Within DFT (r2SCAN), the (001) surface of IrAl4Ge (space group I41/amd) (ending in half a plane of IrGe over 4 Al) is found to have a surface energy γ of 1.74 J/m^2.

The (001) face of ordered SrSn<sub>0.5</sub>Ge<sub>0.5</sub> (space group P2<sub>1</sub>/m, #11) (Sr-terminated, with Sn beneath) was studied in DFT (r2SCAN), where its surface energy γ equals 0.81 J/m^2.

Within r2SCAN with HSE06 band edges, a substitutional nitrogen impurity at the oxygen site in Al<sub>2</sub>F<sub>2</sub>GeO<sub>4</sub> (space group Pnma, #62) (multiplicity 4, Wyckoff letter c, fractional position 0.25, 0.25, 0.96) (remark: further charges may be stable) is found to have a zero-phonon transition energy for hole capture by the q = -1 defect of 3.36 eV, a lattice relaxation energy for hole capture by the -1 charge state of 1.34 eV, an average vibrational quantum for hole capture by a center of charge -1 of 74 meV, a lower bound on the Huang–Rhys factor S for hole capture in charge state -1 of 18.2, a classical hole capture barrier (q = -1) of 0.76 eV and a free-to-bound emission peak (radiative hole capture, initial q = -1) of 2.02 eV.

Within DD-RSH-CAM, interstitial hydrogen in BaP<sub>4</sub>Te<sub>2</sub> (space group Pnma, #62) (remark: further charges may be stable) is found to have an ε(+/−) − E<sub>v</sub> of 1.00 eV and an E<sub>c</sub> − ε(+/−) of 0.72 eV.

CTe<sub>5</sub>Ti<sub>4</sub> (space group C2/m, #12) was studied in r2SCAN+rVV10, where its mean atomic volume equals 22.4 A^3/atom.

The (001) face of Cl<sub>2</sub>Cu<sub>2</sub>O<sub>6</sub>Se<sub>2</sub>Sr (space group P2<sub>1</sub>, #4) (Cu-terminated, with SeO<sub>2</sub>Cl beneath, from the bulk band edges) was studied in DFT (r2SCAN), where its electron affinity χ equals 5.54 eV.

Mn(C<sub>4</sub>H<sub>4</sub>N<sub>2</sub>)<sub>2</sub>(SeCN)<sub>2</sub> (space group C2/m, #12) was studied in r2SCAN+rVV10, where its ΔH<sub>f</sub> equals 0.03 eV/atom.

Within hybrid DFT (HSE06), GeS<sub>3</sub>Si (space group P2<sub>1</sub>/c, #14) is found to have a calculated monolayer bandgap E<sub>g</sub> of 3.31 eV.

The (10-10) face of H<sub>13</sub>LiMg<sub>4</sub>Ru<sub>2</sub> (space group P6<sub>3</sub>/mmc, #194) (terminated by a half-occupied layer of Mg<sub>4</sub>H<sub>6</sub>, with 4 H beneath) was studied in DFT (r2SCAN), where its occupied surface-state level above the bulk VBM equals 0.14 eV, its bulk CBM minus lowest unoccupied surface-state energy equals 0.17 eV and its direction-averaged surface stress (tensile positive) equals 0.6 N/m.

A substitutional selenium impurity at the phosphorus site in Fe<sub>2</sub>MoP<sub>12</sub> (space group Pbcn, #60) (Wyckoff 8d, x = 0.09, y = 0.44, z = 0.36, optimal growth conditions for forming this defect) was studied in r2SCAN with HSE06 band edges (remark: further charges may be stable), where its formation energy at the VBM for charge state +1 equals 0.38 eV and its formation energy at the VBM for charge state 0 equals 1.00 eV.

A pair made of a substitutional magnesium impurity at the indium site and a substitutional carbon impurity at the phosphorus site in InP was studied in hybrid DFT (HSE06) (remark: the host may rearrange around C_P–Mg_In(+2)), where its metastable ε(2+/+) − E<sub>v</sub> equals 0.16 eV and its metastable E<sub>c</sub> − ε(2+/+) equals 1.19 eV.

Vacancy-mediated magnesium diffusion on the aluminum sublattice in AlN (-4 charge state) was studied in hybrid DFT (HSE06) (remark: The guest and the vacancy have formal charges of one sign, so they may repel, and be kept together only by the definition), where its E<sub>mig</sub> within the (0 0 1) plane equals 2.39 eV and its energy at the top of the highest solute-atom jump equals 1.50 eV.